DFT results

| Formula | Space group | Method | Remark | ΔHf [eV atom⁻¹] |
|---|---|---|---|---|
| monoclinic F6SSr | C2/m, No. 12 | DFT-HSE06 | - | -2.29 |
| monoclinic C2SiSn | Cm, No. 8 | DFT (LDA) | doubtful: it includes the strain energy of another functional's geometry | 0.61 |